{"formula": "Sc3In2N5", "sg": "C2/m", "case": "(100) surface, 9.3 Å film", "xc": "rev-vdW-DF2", "remark": "doubtful: it includes the strain energy of another functional's geometry", "surface energy [J/m²]": 3.08}
{"formula": "tetragonal FeSe (iron monoselenide)", "sg": "P4/nmm, tetragonal", "case": "2D sheet, 3L", "xc": "rev-vdW-DF2", "remark": "doubtful", "cleavage energy [J/m²]": 0.39}